Computed values

compound; case; theory; remark; average ICOHP of the Br-Ti bonds for added Br coordinated to 1 Ti [eV]; mean Br-Ti bond order (ICOBI) for added Br bonded to 1 Ti
a-TiO2(001) (a = anatase), initially bare, with 7.0 O per nm² each replaced by 2 Br; 1.28 nm² cell; r2SCAN+rVV10; "a rebuilt layer, which a real surface needn't reach; from a provisional projection; the starting surface has a lower form"; -4.36; 1.07